Calculated properties

1. Ga₄In₃As₃Sb₄ [R3m], uniaxial strain ε = -1.5% along [0001]: PBE lattice constant a 4.401 Å, lattice constant c 74.19 Å, density 5.343 g/cm³, mean distance to the nearest neighbour 2.620 Å, shortest distance from Ga to its first shell of neighbours 2.475 Å, longest distance from Ga to its first shell of neighbours 2.687 Å
2. ZnN₄H₈Br₂ [C2/m]: PET-MAD-S 1.6 (machine-learned potential) shear modulus (Hill average) 13.29 GPa, Young's modulus (Hill average) 33.62 GPa, Poisson's ratio (Hill average) 0.265, longitudinal speed of sound in a polycrystal 3.686 km/s, transverse speed of sound in a polycrystal 2.084 km/s, elastic Debye temperature 315.4 K
3. rock-salt TiN [Fm-3m]: GFN1-xTB (tight binding) longitudinal speed of sound in a polycrystal 8.130 km/s, transverse speed of sound in a polycrystal 4.256 km/s, elastic Debye temperature 676.8 K [experiment: longitudinal speed of sound = 9.4 km/s (Brillouin scattering), transverse speed of sound = 5.72 km/s (Brillouin scattering), Debye temperature = 636 K (B1, calorimetric, computed per mole of metal atoms only, low-temperature specific heat)]
4. HgCd₃S₃Se [Pm], uniaxial strain ε = +1.5% along [001]: PBEsol hole mass (harmonic mean over directions) 0.134 m_e, energy relative to the unstrained cell 0.776 meV/atom, uniaxial stress, positive in tension 0.712 GPa
5. NiPt3GeSi3 [Pm], -3.6% biaxial strain in the (010) plane: r²SCAN density of states within about 0.2 eV of the Fermi level 0.270 states/eV per atom
6. CrNb₃Ti₂N₆ [P3m1]: SevenNet-l3i5 (machine-learned potential) volume 10.1 Å³/atom
7. TiSSe [P3m1], on the lattice of ZrSSe: rev-vdW-DF2 theoretical band gap 0.30 eV
8. TiPtSi [Pnma], +1.6% biaxial strain in the (001) plane: PBE lowest optical phonon at the zone centre (negative if imaginary) 69.03 cm⁻¹